Calculations on gaseous InF(CH3)2 with rev-vdW-DF2//r2SCAN+rVV10 (remark: only r2SCAN+rVV10 has a lab check's verdict) yield a dimerisation energy (per dimer, negative if bound) of -1.79 eV.
Calculations on gaseous AlFCl2 with HSE06-D3(BJ)//r2SCAN+rVV10 (remark: only r2SCAN+rVV10 has a lab check's verdict) yield a dimerisation energy (per dimer, negative if bound) of -1.98 eV.
With RPBE//r2SCAN+rVV10, we obtain for gaseous GaF2(NMe2) (remark: only r2SCAN+rVV10 has a lab check's verdict) a dimerisation energy (per dimer, negative if bound) of -1.77 eV.